DFT results

zinc-blende silicon carbide, substitutional erbium impurity at the carbon site, 1×10²⁰ cm⁻³ defects in the +3 charge state, Er displaced on relaxation into an interstitial–vacancy-like pair, without phonon–carrier scattering by PBEsol (partly with r2SCAN force constants) + T-matrix and Boltzmann transport (remark: the same calculation in r2SCAN missed its lab check on dopants that give free carriers; the defect's scattering is probably a little low; may not be converged in the phonon mesh; from a small supercell, whose images affect the defect strongly) → lattice thermal conductivity at 300 K with defect scattering from force-constant changes only 174 W m-1 K-1